We ran r2SCAN+rVV10 on GaN(10-10), with one NH2 on each top Ga and one H on each top N, after adsorbing 6.1 HCl per nm² (0.99 nm² cell) (remark: from a provisional projection) and found that its mean ICOHP for H-N pairs where the added H binds to 1 N is -8.45 eV and its mean H-N bond order (ICOBI) for added H bonded to 1 N is 0.79.
When restructured low-cristobalite SiO$_2$(101) carrying NH$_2$, after uptake of 1.2 HCl nm⁻² (1.63 nm² slab cell) is calculated with r2SCAN+rVV10 (remark: from a provisional projection; the surface is metastable, as it has a lower form), the mean ICOHP for H-N pairs where the added H binds to 1 N is -8.33 eV and the mean H-N bond order (ICOBI) for added H bonded to 1 N is 0.76.